| crystal | functional | cell volume per atom [Å^3/atom] |
|---|---|---|
| stannite Cu2MnSnS4 | PET-OMat-S (machine-learned potential) | 20.6 |